Within rev-vdW-DF2, the reaction HfF4* + SiH3* → HfF3* + SiH3F* on Si-terminated HfSi(210) (axes b < c < a) is found to have a dTS(Hf-F), breaking bond of 2.04 Å, a F···Si distance in the TS geometry (bond making) of 2.15 Å, a transition-state imaginary-mode wavenumber with immobile slab atoms, sign dropped of 167 1/cm, a Q_ads^TS (Bader, net) of -0.93 e and a ZPE correction to the forward barrier of -0.01 eV.

Hf(NH3)F2* → Hf(NH3)F* + F* on Hf/N-terminated HfN(100) was studied in rev-vdW-DF2, where its dTS(Hf-F), breaking bond equals 3.58 Å, its transition-state imaginary-mode wavenumber with immobile slab atoms, sign dropped equals 63 1/cm, its Q_ads^TS (Bader, net) equals -0.57 e and its ZPE correction to the forward barrier equals -0.01 eV.